First-principles data

SrCa₂Zn in P4/mmm
functional: HSE12s
computed bandgap: 0.0 eV

Be2AuGaSe4 in I-42m
functional: HSE06
computed bandgap: 2.1 eV

Ca₂In₃GaTe₈ in Pm, +3.6% biaxial strain in (010), no Poisson relaxation
functional: evGW0@r²SCAN
computed bandgap: 1.9 eV

Sc2CS in R3m, -1% biaxial strain in the (0001) plane
functional: HSE06
computed bandgap: 0.9 eV

Sn₂HfSiO₆ in R3, ε_biax = -3% in the (0001) plane
functional: PBEsol
computed bandgap: 1.7 eV

Ta₂Ni₂Sn in Cmmm, in the unit cell of Zr₂Ni₂Sn
functional: PBEsol
computed bandgap: 0.0 eV

In₂HfBr₂I₄ in C2/m
functional: PBEsol
computed bandgap: 1.8 eV

Hg₄ZnS₄Se in R3m
functional: PBEsol
computed bandgap: 0.0 eV